Simulation summary

Ba2ZnO3 (C2/c) by r²SCANh -> calculated least direct gap 4.29 eV, density 6.19 g/cm³, energy above competing phases -27 meV/atom